{"formula": "InP (F-43m) with Be on 3.12% of the In sites (6.1×10²⁰ cm⁻³)", "case": "periodic array of neutral dopants, at the undoped r2SCAN+rVV10 lattice, no spin-orbit coupling", "xc": "TASK on r²SCAN geometries", "remark": "not checked against measurements", "hole–dopant scattering potential (rms matrix element × cell volume) for states 0.53 Å⁻¹ apart and 0.23 eV from the band edge [eV Å³]": 36}
{"formula": "bare Ru(0001)", "case": "Cl atom (bonded to 3 Ru of the surface) of the adsorbed product of the step MoCl5 → MoCl4* + Cl*, coverage 0.99 per nm²", "xc": "RPBE ΔSCF on r²SCAN+rVV10 geometries", "remark": "its lab check passed, but had no case like this; the product may have lower forms", "Cl 2p3/2 XPS peak position on a Fermi-referenced binding-energy scale calibrated with one measured line [eV]": 198.83}
{"formula": "orthorhombic IrSi", "sg": "Pnma", "case": "N at a vacancy trap on the Ir sublattice", "xc": "PBEsol on rescaled r²SCAN geometries", "remark": "not checked against measurements", "common logarithm of the vacancy content per matrix atom that puts half of the N in N–vacancy complexes at 100 °C": -24.5, "common logarithm of the vacancy content per matrix atom that puts half of the N in N–vacancy complexes at 400 °C": -13.7, "common logarithm of the vacancy content per matrix atom that puts half of the N in N–vacancy complexes at 800 °C": -8.8}
{"formula": "TiN(111) fully covered by NH groups sitting where the next N atoms would be", "case": "reaction N-H* + Ru(EtCp)2 → N-Ru(EtCp)* + EtCpH (Ru(EtCp)2 = bis(ethylcyclopentadienyl)ruthenium), 0.93 nm² cell, gas at 10 Pa", "xc": "transition-state theory on optB88-vdW//r²SCAN+rVV10", "remark": "r2SCAN+rVV10 missed its lab check on sticking probabilities; a structure isn't fully relaxed; crowded by its periodic images; the path was followed in a higher electronic state", "common logarithm of the net per-site reaction rate in s⁻¹ at 150 °C, competition from other reactions ignored": -21.5, "common logarithm of the net per-site reaction rate in s⁻¹ at 250 °C, competition from other reactions ignored": -17.2, "common logarithm of the net per-site reaction rate in s⁻¹ at 350 °C, competition from other reactions ignored": -14.4, "common logarithm of the net per-site reaction rate in s⁻¹ at 450 °C, competition from other reactions ignored": -12.4}
{"formula": "a shorted capacitor of wurtzite Ga0.67Sc0.33N (0001) between Ti(0001) electrodes", "case": "8 cation planes thick, ordered alloy with zigzag chains of the rarer cation, hcp Ti strained to fit the film, single domain, at the interface that the polarization points toward", "xc": "r²SCAN+rVV10", "remark": "not checked against measurements; an electrode reconstructed; an interface reacted; the film reconstructed here", "areal density of N(film)–Ti(electrode) contacts [per nm²]": 35.2, "shortest distance from a film nitrogen atom to an electrode titanium atom [Å]": 1.97, "⟨d⟩ of N(film)–Ti(electrode) contacts [Å]": 2.03, "areal density of Ga(film)–Ti(electrode) contacts [per nm²]": 49.3, "shortest distance from a film gallium atom to an electrode titanium atom [Å]": 2.59, "⟨d⟩ of Ga(film)–Ti(electrode) contacts [Å]": 2.92}
{"formula": "porous organosilicate glass (SiCOH) with two methyl groups to three Si (modelled as Si27C18O45H54)", "case": "reaction Si-CH3 + H2 → Si-H + CH4 of one molecule with one Si-CH3 bond, at one 1.84 Å bond picked for a low transition state, with the attacked Si bonded to 3 O and 1 C, and the leaving C to 3 H and 1 Si at angles of 110°, 111° and 111° to the bond", "xc": "r²SCAN+rVV10", "remark": "the glass is a bond-switching model", "ZPE correction to the energy of the reactant complex (relative to the isolated molecule and pristine glass) [eV]": 0.02, "vibrational zero-point term in the reaction energy (starting from the free molecule and the gas-free glass, ending with the by-product as free gas) [eV]": 0.19}
{"formula": "amorphous 5:1:6 indium-gallium-zinc oxide", "case": "In atom (bonded to 4 O; to 5 O without the defect; 3.34 Å from the defect) at an O vacancy (charge 0; the missing O was bonded to 3 In; nearest metals In at 1.3 Å, In at 2.2 Å, In at 3.0 Å, Zn at 3.3 Å and In at 3.3 Å)", "xc": "DFT (r2SCAN)", "remark": "not checked against measurements; a learned potential made the glass; includes a lasting rearrangement of the glass; with the core hole its sign may differ", "In 1s BE shift (initial state only) vs. mean In BE of the defect-free film [eV]": 0.17, "In 1s BE shift (initial state only, same atom, defective minus pristine) [eV]": 0.26}
{"formula": "neon–iodine neutral-atom pair in isolation", "case": "lowest electronic state found, head-on collision, by centre-of-mass energy", "xc": "scalar-relativistic MP2", "remark": "not checked against measurements", "closest-approach distance at 1 eV [Å]": 2.229, "closest-approach distance at 3 eV [Å]": 1.911, "closest-approach distance at 10 eV [Å]": 1.554, "closest-approach distance at 30 eV [Å]": 1.254, "closest-approach distance at 100 eV [Å]": 0.980, "closest-approach distance at 300 eV [Å]": 0.746}
{"formula": "Ge(GeH3)2F-GeH3 + HF reaction in water (Ge-Ge cleavage, Ge cluster model)", "case": "3 further explicit waters, etchant at 1 mol/L, direct path with no adduct", "xc": "ωB97M-V/SMD//B3LYP-D4", "remark": "this method missed its lab check; ωB97M-V's barriers for Ge and SiGe are far above those from measured etch rates", "activation free energy at 25 °C (largest rise from the reactants or any earlier minimum) [kJ mol⁻¹]": 145.7, "log10(k_Eyring/s⁻¹) per bond at 25 °C with 1 mol/L etchant": -12.7, "log10 of the bimolecular Eyring rate constant per bond (L mol⁻¹ s⁻¹, 25 °C, dilute limit)": -12.7}
{"formula": "B1-phase AlN with Ca occupying 8.33% and V occupying 4.17% of cation sites", "case": "stress-free, one quasi-random Al42Ca4V2N48 cell", "xc": "HSE06 on r²SCAN+rVV10 geometries", "remark": "the same calculation in r2SCAN+rVV10 missed its lab check", "ΔE relative to wurtzite [meV per formula unit]": 341.2}
{"formula": "thermal ALD of CuAl2 on Al-terminated θ-CuAl2(001) from Cu(P(CH3)3)Cp, then AlH(CH3)2", "case": "doses: 10 Pa for 2 s then 100 Pa for 10 s, with 5 s purges", "xc": "a mean-field microkinetic model on RPBE//rev-vdW-DF2 (worse than guessing on published processes)", "remark": "this model missed its lab check; the precursor already loosens a ligand as it lands; the model has no sink for the precursor's carbon, so any that stays limits growth; saturation is unsure, as dense layers rebuild the surface; the cycles deposit an excess of the co-reactant's metal, off the film's composition, with solid C favoured; the amount may depend on the film's assumed reach; the co-reactant alone keeps depositing its own metal", "net growth per cycle (GPC) of Al at 200 °C [atoms/nm²]": 320, "net growth per cycle (GPC) of Cu at 200 °C [atoms/nm²]": 20}
{"formula": "polar o-phase of ZrO2 (Pca2₁)", "case": "(111) film at +1% biaxial strain", "xc": "r²SCAN+rVV10", "remark": "not checked against measurements", "a lattice parameter [Å]": 5.296, "b-axis length [Å]": 5.080, "c-axis length [Å]": 5.099}
{"formula": "cubic RhAl", "sg": "Pm-3m", "case": "B at a vacancy trap on the Al sublattice, B next to 4 Rh and 1 Al", "xc": "r²SCAN+rVV10 on rescaled r²SCAN geometries", "remark": "not checked against measurements", "vacancy trapping energy of interstitial boron neglecting zero-point energy (positive when trapping is favorable) [eV]": 2.99, "zero-point-corrected vacancy binding energy E_bind of interstitial B (ZPE from r2SCAN, positive when binding is favorable) [eV]": 3.05}
{"formula": "gas-phase reaction CH3OH → HCHO + H2", "xc": "r²SCAN-D4//PBE0-D3(BJ)", "remark": "the same calculation in ωB97M-V missed its lab check on main-group barriers", "ΔH‡_298 (single step) [kJ mol⁻¹]": 351.8}
{"formula": "orthorhombic ZrSi2", "sg": "Cmcm", "xc": "r²SCAN + defect scattering theory", "remark": "not checked against measurements", "Δρ0 per at.% excess Si, Zr-vacancy-compensated, dilute limit [micro-ohm cm]": 67.0}
{"formula": "calcium–bismuth neutral-atom pair in isolation", "case": "lowest electronic state found, spin-unrestricted", "xc": "scalar-relativistic r²SCAN", "number of unpaired electrons (nα − nβ) at r = 0.7 Å": 3, "number of unpaired electrons (nα − nβ) at r = 0.8 Å": 3, "number of unpaired electrons (nα − nβ) at r = 0.9 Å": 3, "number of unpaired electrons (nα − nβ) at r = 1 Å": 1, "number of unpaired electrons (nα − nβ) at r = 1.1 Å": 1, "number of unpaired electrons (nα − nβ) at r = 1.2 Å": 1}
{"formula": "zinc-blende InP", "sg": "F-43m", "case": "As at an interstitial site", "xc": "DD-RSH-CAM", "remark": "a lower state may be missing; a further charge may be stable; the guest may have taken a host atom's site; this method missed its lab check", "lowest stable charge state q [e]": 0.00}
{"formula": "α-quartz SiO2", "sg": "P3221", "case": "Si-site Ir, charge -3, spin 1, about C1 symmetry, nucleus: Ir with 4 O at 1.91 to 2.18 Å and 1 Si at 2.23 Å, part of the defect and with the most spin", "xc": "DD-PBE0 on HSE06 geometries", "remark": "transition-metal guests' couplings missed their lab check; the ground state is unsure; the orbital term is left out, and may be large; the isotropic part lacks core polarization", "axial ¹⁹³Ir hyperfine coupling b (A∥ = a + 2b) [MHz]": -14.2}
{"formula": "A15 Nb3Ga", "xc": "DFT (r2SCAN)", "remark": "the lattice has imaginary phonons at 295 K in one or more functionals", "unit-cell parameter a [Å]": 5.162, "experiment": "a = 5.17 Å (A15)"}
{"formula": "amorphous 1:1:2 indium-gallium-zinc oxide", "case": "O atom (bonded to 2 In and 1 Zn; 3.18 Å from the defect) at interstitial H (charge -1; as a hydroxyl; nearest metals Zn at 2.4 Å, Zn at 2.4 Å, Zn at 2.5 Å, Ga at 2.8 Å and In at 3.0 Å)", "xc": "DFT (r2SCAN)", "remark": "such values missed their lab check; a learned potential made the glass; it may ionize in a larger cell; metals trap two of the electrons, and in HSE06 such forms are almost never as stable as charge +1", "C_Q (e²qQ/h) of ¹⁷O [MHz]": 5.28, "asymmetry ηQ of the quadrupole coupling tensor": 0.45}
{"formula": "lone manganese atom on a free-standing one-layer 1H-MoTe2 membrane with one vacant Te column (two Te atoms missing)", "xc": "HSE06+rVV10 on r²SCAN+rVV10 geometries", "remark": "not checked against measurements; a trap on the path costs more to leave; assumes that the spin changes freely; leaving the opening costs more", "trans-sheet penetration energy barrier measured from the as-landed position [eV]": 0.88}
{"formula": "W(110)/a-SiO2/W(110) MIM structure with 1.8 added oxygen atoms per nm²", "case": "W atom (bonded to 1 O at 1.91 Å and 10 W at 2.70 to 3.30 Å; in the electrode's outer plane) in a stack", "xc": "PBEsol ΔSCF on r²SCAN geometries", "remark": "atoms' shifts narrowly missed their lab check; one small model of the interface; the stack has a lower, rebuilt form", "Fermi-level-referenced W 4f7/2 binding energy (calibrated with one measured line) [eV]": 31.55, "W 4f core-level shift relative to the mean binding energy inside the electrode [eV]": 0.40, "tungsten 4f binding energy shift excluding final-state screening, measured from the average line inside the electrode [eV]": 0.48, "final-state relaxation contribution to the W 4f binding-energy shift with respect to the average line inside the electrode [eV]": -0.08}
{"formula": "gas-phase dissociation TaCl4(OSiMe3) → TaCl4 + OSiMe3", "xc": "r²SCAN-D4//ωB97X-D3(BJ)", "remark": "not checked against measurements", "ΔE_diss(0 K) [eV]": 4.85}
{"formula": "amorphous InZnO_x (In/Zn = 1/3)", "case": "O atom (bonded to 2 In and 2 Zn; to 2 In and 3 Zn without the defect; 2.84 Å from the defect) at interstitial H (charge -1; as a hydroxyl; nearest metals Zn at 2.3 Å, Zn at 2.4 Å, In at 2.7 Å, Zn at 2.7 Å and Zn at 2.8 Å)", "xc": "DFT (r2SCAN)", "remark": "not checked against measurements; a learned potential made the glass; it may ionize in a larger cell; metals trap two of the electrons, and in HSE06 such forms are almost never as stable as charge +1; without the cell's charged background, about 0.2 eV higher per unit of positive charge; with the core hole its sign may differ", "O 1s BE shift (initial state only) vs. mean O BE of the defect-free film [eV]": -0.09, "O 1s BE shift (initial state only, same atom, defective minus pristine) [eV]": -0.34}
{"formula": "wurtzite BeO", "case": "O-site S, neutral, 1e20 defects/cm³", "xc": "PBEsol (partly with r²SCAN force constants) + T-matrix and Boltzmann transport", "remark": "the same calculation in r2SCAN missed its lab check", "mean phonon-defect scattering rate τ⁻¹ at 3 THz from the force-constant perturbation VK alone [ns⁻¹]": 0.18, "mean phonon-defect scattering rate τ⁻¹ at 4 THz from the force-constant perturbation VK alone [ns⁻¹]": 0.68, "mean phonon-defect scattering rate τ⁻¹ at 6 THz from the force-constant perturbation VK alone [ns⁻¹]": 4.9, "mean phonon-defect scattering rate τ⁻¹ at 8 THz from the force-constant perturbation VK alone [ns⁻¹]": 23, "mean phonon-defect scattering rate τ⁻¹ at 12 THz from the force-constant perturbation VK alone [ns⁻¹]": 55, "mean phonon-defect scattering rate τ⁻¹ at 16 THz from the force-constant perturbation VK alone [ns⁻¹]": 45}
{"formula": "gas-phase dissociative electron attachment e⁻ + AlBr3(PMe3) → AlBr2(PMe3) + Br⁻", "xc": "PBE0-D3(BJ)//ωB97X-D3(BJ)", "remark": "not checked against measurements", "thermochemical threshold Eth(0 K) [eV]": 1.18}
{"formula": "amorphous InGaZnO4 of low density (4.75 g/cm³)", "case": "13 non-hydroxyl O atoms (those within 4 Å of the defect) at interstitial H (charge +1; as a hydroxyl; nearest metals Ga at 2.5 Å, In at 2.8 Å, In at 2.9 Å, In at 3.0 Å and In at 3.0 Å)", "xc": "DFT (r2SCAN)", "remark": "not checked against measurements; a learned potential made the glass; includes a lasting rearrangement of the glass; without the cell's charged background, about 0.2 eV higher per unit of positive charge", "mean initial-state ΔEB(O 1s) relative to the same atoms with no defect [eV]": 0.20}
{"formula": "Pt vacancy in a stack of monoclinic HfO2(010) between Pt(111) electrodes", "case": "in the electrode's outer plane at interface 1, at a site bonded to 1 O + 9 Pt, 9.4×10¹³ per cm²", "xc": "DFT (r2SCAN)", "remark": "one site in one model; only its sign was checked against measurements", "ΔSBH for electrons (positive = increase in effective work function) [eV]": 0.06}
{"formula": "Cu(111) surface with an adatom", "case": "reaction Cu(Me2amd)2* → Cu(Me2amd)2(g) (Me2amd = N,N'-dimethylacetamidinate) at the added Cu atom (originally bonded to 3 Cu), 1.37 nm² cell", "xc": "rev-vdW-DF2//r²SCAN+rVV10", "remark": "not checked against measurements", "desorption energy (E_des) of the etch product [eV]": 3.27}
{"formula": "interstitial O in amorphous In-Ga-Zn oxide (In:Ga:Zn = 10:1:1)", "case": "at a site where it rests at charge 0 as a peroxide ion, with O bonded to Zn at 2.00 Å, In at 2.14 Å, and O bonded to In at 2.17 Å, In at 2.41 Å", "xc": "DFT (r2SCAN)", "remark": "a learned potential made the glass; not checked against measurements, and a related check on crystals missed; a single hole may be bound too weakly; one site in one model; a lower form of another sort isn't counted", "effective two-electron correlation energy (U_eff) [eV]": -0.46}
{"formula": "dissociative electron attachment to gas-phase Al(SiH3)Cl2 producing AlCl2⁻ and SiH3", "xc": "r²SCAN-D4//ωB97X-D3(BJ)", "remark": "not checked against measurements", "thermochemical threshold Eth(0 K) [eV]": 0.69}
{"formula": "potassium–iodine neutral-atom pair in isolation", "case": "lowest electronic state found, spin-unrestricted", "xc": "scalar-relativistic r²SCAN", "⟨S²⟩ at 2 Å": 0.00, "⟨S²⟩ at 2.2 Å": 0.00, "⟨S²⟩ at 2.4 Å": 0.00, "⟨S²⟩ at 2.6 Å": 0.00}